When the (1 1 0) surface of Ge1 Pd5 (space group C2/m) (8.9 Å film) is calculated with DFT (PBEsol), the density of states within about 0.2 eV of the Fermi level is 0.725 states/eV per atom.

We ran PBEsol+D3(BJ) on an Ag-for-In substitution in rock-salt InTe (1 in 16) (remark: doubtful: it includes the strain energy of another functional's geometry) and found that its substitution energy is 0.31 eV.

We ran PET-OMat-S+D3(BJ) (machine-learned potential) on Ag2 Cd1 Se1 Si1 Te3 (space group Cm) and found that its energy of formation is -0.14 eV per atom.

We ran hybrid DFT (HSE06) on the (1 1 0) surface of N4 V3 W3 (space group P4mm) (4.1 Å film) (remark: doubtful: it includes the strain energy of another functional's geometry) and found that its surface energy is 1.55 J/m².

When a Hf-for-Mo substitution (site 2 of 2) in Mo2 O9 Zn3 (space group P21/m) (1 in 4) is calculated with DFT (r2SCAN), the largest spin moment on one atom is 0.456 μB.

When C1 F1 La1 N2 (space group P21/m) is calculated with DFT (PBEsol), the bulk modulus is 93 GPa.

We ran BEEF-vdW on Mo1 N32 Pt15 (space group R-3) (remark: doubtful: the moment doesn't fit the electron count, so bands are partly filled on this k-mesh) and found that its calculated widest gap near the Fermi level is 0.358 eV and its calculated gap between filled and empty levels is 0.000 eV.

We ran r2SCAN+D3(BJ)-ATM on a sheet of Ge1 Se10 Sn4 (space group C2/m) (2 layers) and found that its ionization potential is 6.21 eV.

We ran HSE12s on the (0 1 0) surface of Ca2 In1 Ir2 Sn3 (space group Cm) (8.7 Å film) (remark: doubtful: it includes the strain energy of another functional's geometry) and found that its surface energy is 1.18 J/m².

When Hg substituting for Al in SrGaAlS4 (space group P4/nbm) (1 in 4) is calculated with r2SCAN+rVV10, the net spin moment of the cell is 1 μB and the largest spin moment on one atom is 0.134 μB.

We ran DFT (r2SCAN) on Ni substituting for Pt (site 1 of 4) in Pt7In3 (space group P-1) (1 in 21) and found that its density of states within about 0.4 eV of the Fermi level is 0.533 states/eV per atom.

When Hf1 Te2 Ti1 (space group P-62m) is calculated with DFT (PBEsol), the energy of formation is -0.72 eV per atom.

We ran r2SCAN+D4 on a sheet of alpha-As (1 layer) and found that its ionization potential is 5.68 eV.

We ran DFT (PBEsol) on a N-for-O substitution (4-fold site) in O12 U1 Y6 (space group R-3) (1 in 24) and found that its net spin moment of the cell is 1 μB and its largest spin moment on one atom is 0.614 μB.

We ran DFT (LDA) on the (1 0 0) surface of Cu2 Ga2 Y1 (space group P4/nmm) (6.1 Å film) and found that its density of states within about 0.2 eV of the Fermi level is 0.692 states/eV per atom.

We ran DFT (r2SCAN) on a neutral H interstitial in InBi (space group I4/m) (24-atom cell, In-rich) and found that its defect formation energy is 0.57 eV.